{"compound": "amorphous InGaZnO4 of low density (5.24 g/cm³)", "system": "O atom (neighbours Ga at 1.86 Å (which has 3 O), In at 2.12 Å (5 O), In at 2.19 Å (5 O); 3.13 Å from the defect) at an O vacancy (charge 0; the missing O was bonded to 1 In, 1 Ga and 2 Zn; nearest metals Ga at 1.5 Å, In at 1.9 Å, Zn at 2.4 Å, Zn at 2.5 Å and Zn at 3.6 Å)", "method": "r2SCAN meta-GGA", "remark": "not checked against measurements; a learned potential made the glass; with the core hole its sign may differ", "initial-state contribution to the O 1s binding energy shift from the average over O atoms in the defect-free film [eV]": 0.29, "initial-state contribution to the O 1s binding energy shift, referenced to the same atom with no defect present [eV]": -0.24}